DFT results

When the band of the symmetric Ge-H stretch of GeH2 bonded to two Ge (one mode per cell) at the reacting site after the step Ge2H6(g) → Ge2H5* + H* (at neighbouring atoms of two dimers in one row (bare Si and bare Ge)) on clean 2×1-reconstructed Si(001) surface (lateral cell size 2.4 nm²) is calculated with rev-vdW-DF2 (remark: not checked against measurements; the product may have lower forms), the integrated IR absorption intensity per cell, polarised along the surface normal is 32 km/mol.
When the band of the Si-O stretch of O bonded to Hf and Si (mixed with the Hf-O stretch of O bonded to Hf and Si; one mode per cell) at the reacting site after the step O-HfCl3* + H2Se → O-HfCl2(SeH)* + HCl (earlier: HfCl4 binds at O-H and loses Cl as HCl) on SiO2(101) (α-cristobalite, 4.9 single silanols/nm²) (lateral cell size 1.6 nm²) is calculated with HSE06-D3(BJ) (remark: not checked against measurements; the product may have lower forms), the integrated IR absorption intensity per cell, polarised along the surface normal is 330 km/mol.
When the band of the bend of NH bonded to Mo and Si (mixed with the Mo-N stretch of N bonded to C and Mo; one mode per cell) at the reacting site after the step N-H* + Mo(NtBu)2(NMe2)2 → N-Mo(NtBu)2(NMe2)* + HNMe2 on β-Si3N4(0001) functionalized with NH2 at 6.0/nm² and NH at 6.0/nm² (lateral cell size 1.5 nm²) is calculated with rev-vdW-DF2 (remark: not checked against measurements; the product may have lower forms), the integrated IR absorption intensity per cell, polarised along the surface normal is 50 km/mol.
We ran PBEsol on the band of the antisymmetric deformation of CH3 bonded to N (mixed with the umbrella of CH3 bonded to N; the higher in wavenumber of 2 such; 2 modes per cell) at the reacting site before the step NMe2* → NMe* + CH3* (earlier: NMe2 is adsorbed alone) on bare Ru(0001) (1.0 nm² cell) (remark: not checked against measurements) and found that its integrated IR absorption intensity per cell, polarised along the surface normal is 2.3 km/mol.
We ran rev-vdW-DF2 on the band of the O-H stretch of OH bonded to two Hf (one mode per cell) at the reacting site after the step O-H* + O-MoO2Cl* → (O)2MoO2* + HCl (earlier: MoO2Cl2 binds at O-H and loses Cl as HCl) on hydroxylated monoclinic HfO2(-111), with 2.3 terminal OH and 2.3 bridging OH per nm² (1.3 nm² cell) (remark: not checked against measurements; other bonds also changed, which the equation doesn't show; the product may have lower forms) and found that its integrated IR absorption intensity per cell, polarised along the surface normal is 30 km/mol.
We ran PBEsol on the band of the bend of OH bonded to two Zn (the lower in wavenumber of 2 such; one mode per cell) at the reacting site before the step O-H* + O-SiH2(NHtBu)* → (O)2SiH2* + tBuNH2 (earlier: SiH2(NHtBu)2 binds at O-H and loses NHtBu as tBuNH2) on amorphous InGaZnO4 with 6.9 OH per nm² (1.2 nm² cell) (remark: not checked against measurements; one small patch, and a learned potential made the glass; less sure, as it couples to atoms that were held; rough, from few k-points) and found that its infrared intensity per cell, sum of the two in-plane polarizations is 100 km/mol.